With DFT (r2SCAN), we obtain for La6AsP4Bi [C2/m] an average distance from the La site to its 6 nearest neighbors of 3.096 Å.